DFT results

At the PBEsol level, cubic Ba₂TiSnO₆ (barium titanium tin oxide) (Fm3̄m, #225) (under biaxial strain of +1.6% in the (001) plane) shows a static k value of 39.1.
At the PBE+D3(BJ) level, monoclinic AlCl₃ (aluminum chloride) (C2/m, #12) (under biaxial strain of +2.4% in the (001) plane) shows a static k value of 5.8.